First-principles data

r2SCAN meta-GGA run on Sb2S2Te [R3m], 2D sheet, 2 layers (remark: doubtful) finished: electron affinity = 4.0 eV
TASK run on MgZn2P2 [P-3m1], (11-20) surface, 5.9 Å film finished: electron affinity = 3.4 eV
DFT-LDA run on InAlO3, slab model of the (100) surface, about 10 Å thick (on the ordered crystal's own axes), with S for the outermost O finished: electron affinity = 5.1 eV
rVV10 run on InGeTe3 [P-31m], 2D sheet, 1 layer finished: electron affinity = 4.7 eV
DFT-LDA run on Al5As2Sb3(11-20) surface [R3m], 6.3 Å film finished: electron affinity = 5.0 eV
DFT-LDA run on KHSe3(100) surface [P-1], 12.6 Å film finished: electron affinity = 4.0 eV
DFT-LDA run on BaSbAsO6 [P312], (11-20) surface, 7.7 Å film finished: electron affinity = 4.5 eV
DFT-LDA run on CaPS3, neutral S on the P site (SP) in a sheet, 40-atom cell (remark: doubtful) finished: electron affinity = 5.2 eV
r2SCAN+D3(BJ) run on YInI6, neutral Y on the In site (YIn) in a sheet, 32-atom cell finished: electron affinity = 4.5 eV
rev-vdW-DF2 run on Li2PdI6 [P-31m], 2D sheet, 2 layers finished: electron affinity = 5.4 eV
r2SCAN meta-GGA run on VOF(001) surface [P41212], 4.6 Å film finished: electron affinity = 3.4 eV
r2SCAN meta-GGA run on V2Se3(001) surface [P-1], 7.8 Å film (remark: not the ground state) finished: electron affinity = 5.2 eV
HSE06+D3 run on Hf3S2Se2Te2 [C2], sheet, 2 layers finished: electron affinity = 4.8 eV
DFT (PBEsol) run on ZrTiSnS6, neutral Sn on the Ti site (SnTi) in a sheet, 36-atom cell finished: electron affinity = 5.8 eV
r2SCAN meta-GGA run on Ga5NP3As [R3m], (11-20) surface, 5.6 Å film finished: electron affinity = 4.7 eV
r2SCAN+D3(BJ)+SOC run on CaCdI4 [C2/m], sheet, 2 layers finished: electron affinity = 3.9 eV